r2SCAN+rVV10 predicts that wurtzite AlN with Li on 8.33% of the cation sites and V on 8.33% of the cation sites (stress-free, one quasi-random Al40Li4V4N48 cell) has a u$_{avg}$ (wurtzite internal parameter) of 0.3882.